{"formula": "ScTaC2", "sg": "Pmmn", "case": "neutral Ta vacancy, 32-atom cell, from the pure elements", "xc": "DFT (r2SCAN)", "energy of formation [eV]": 9.57}